At the PBEsol level, the band of the antisymmetric Al-O stretch of OH bonded to Al (mixed with the bend of OH bonded to Si; one mode per cell) at the reacting site before the step Al-O-H* + Hf(NMe2)4 → Al-O-Hf(NMe2)3* + HNMe2 (earlier: AlMe3 monomer binds at O-H and loses Me as CH4, then H2O replaces the grafted group's Me with OH, releasing CH4 (twice)) on α-cristobalite SiO2(101) surface with 4.9 single silanol groups per nm² (1.6 nm² cell) (remark: not checked against measurements) shows an out-of-plane IR intensity per cell of 41 km/mol.

At the PBEsol level, the band of the scissor of SiH2 bonded to two Ge (one mode per cell) at the reacting site before the step SiH2* → SiH* + H* (bridging neighbouring atoms of two dimers in one row (Ge and Ge)) on otherwise clean Si(001)-2×1, with its top layer of Ge (2.4 nm² cell) (remark: not checked against measurements) shows an out-of-plane IR intensity per cell of 39 km/mol.

At the PBEsol level, the band of the twist of CH2 bonded to C and Ru (mixed with the rock of CH2 bonded to C and Ru; the lower in wavenumber of 2 such; one mode per cell) at the reacting site after the step Ru(dmbd)(CO)3 → Ru(dmbd)(CO)2* + CO (dmbd = 2,3-dimethylbutadiene) on β-Si3N4(0001) with 6.0 NH2/nm² and 6.0 NH/nm² (1.5 nm² cell) (remark: not checked against measurements; the product may have lower forms) shows an out-of-plane IR intensity per cell of 6.6 km/mol.

According to r2SCAN+rVV10, the band of the scissor of SiH2 bonded to N and O (mixed with the C-C stretch of CH3 bonded to C; one mode per cell) at the reacting site before the step O-SiH2(NEt2)* + H2O → O-SiH2(OH)* + HNEt2 (earlier: SiH2(NEt2)2 binds at O-H and loses NEt2 as HNEt2) on a-InGaZnO4 terminated by OH at an areal density of 6.9 nm⁻² (1.2 nm² cell) (remark: not checked against measurements; one small patch, and a learned potential made the glass) has an out-of-plane IR intensity per cell of 13 km/mol.